Crystal; Symmetry; Functional; Result
SnAuYTe3; Cmcm; r2SCAN+rVV10; "interband ε2 at 3 eV 21; interband ε2 at 5 eV 6.7"
BiSc2P; R-3m; r²SCAN; "interband ε2 at 0.5 eV 16; interband ε2 at 0.75 eV 12; interband ε2 at 1 eV 13; interband ε2 at 1.25 eV 12; interband ε2 at 1.5 eV 11; interband ε2 at 2 eV 13"
IrMgSrO6; P312; r²SCAN; "interband ε2 at 3 eV 2.2; interband ε2 at 5 eV 0.07"
Zn2Rh3Np; P-3m1; r²SCAN; "interband ε2 at 0.5 eV 55; interband ε2 at 0.75 eV 36; interband ε2 at 1 eV 36; interband ε2 at 1.25 eV 32; interband ε2 at 1.5 eV 24; interband ε2 at 2 eV 26"
PdCa3Sr; Pm-3m; r²SCAN; "interband ε2 at 0.5 eV 39; interband ε2 at 0.75 eV 29; interband ε2 at 1 eV 28; interband ε2 at 1.25 eV 22; interband ε2 at 1.5 eV 14; interband ε2 at 2 eV 7.3"
Pd2CeSi2; I4/mmm; r²SCAN; "interband ε2 at 3 eV 7.5; interband ε2 at 5 eV 8.2"
La2PdAl4Ge2; I4/mmm; r²SCAN; "interband ε2 at 0.5 eV 15; interband ε2 at 0.75 eV 17; interband ε2 at 1 eV 20; interband ε2 at 1.25 eV 23; interband ε2 at 1.5 eV 23; interband ε2 at 2 eV 14"
In5ZnCa6; Cmmm; r²SCAN; "interband ε2 at 3 eV 8.0; interband ε2 at 5 eV 5.0"
Zn2Ag10Ca; Fmmm; r²SCAN; "interband ε2 at 3 eV 2.3; interband ε2 at 5 eV 4.2"
CuMg2Y2; Ibam; r²SCAN; "interband ε2 at 3 eV 9.0; interband ε2 at 5 eV 3.9"
SnCd2Li4; R-3m; r²SCAN; "interband ε2 at 3 eV 15; interband ε2 at 5 eV 3.8"
AuSn3Te4; R3m; r2SCAN+rVV10; "interband ε2 at 3 eV 19; interband ε2 at 5 eV 4.5"
Al3Ni2Mg2; C2/m; r²SCAN; "interband ε2 at 3 eV 18; interband ε2 at 5 eV 5.9"
ordered Zr0.25Ti0.75Ru; Pmmm; r²SCAN; "interband ε2 at 3 eV 28; interband ε2 at 5 eV 16"
Co4GaS8; F-43m; r²SCAN; "interband ε2 at 3 eV 7.6; interband ε2 at 5 eV 6.6"
ZnPdBa; P6_3/mmc; r²SCAN; "interband ε2 at 0.5 eV 28; interband ε2 at 0.75 eV 29; interband ε2 at 1 eV 23; interband ε2 at 1.25 eV 19; interband ε2 at 1.5 eV 19; interband ε2 at 2 eV 13"